First-principles data

HSE06 hybrid DFT gives the Sc–La complex (Sc_{Hf}–La_{Hf}) in monoclinic HfO₂ (charge -1, spin 1/2, about C1 symmetry, nucleus: Hf with 7 O at 2.02 to 2.30 Å, 3.82 Å from the atom with the most spin) (remark: this charge is never the stable one; the isotropic part lacks core polarization) a ¹⁷⁷Hf A-tensor eigenvalue of smallest magnitude of -1.26 MHz, an intermediate-magnitude principal value of the ¹⁷⁷Hf hyperfine tensor of -1.42 MHz and a principal component of A(¹⁷⁷Hf) with the largest absolute value of 5.00 MHz.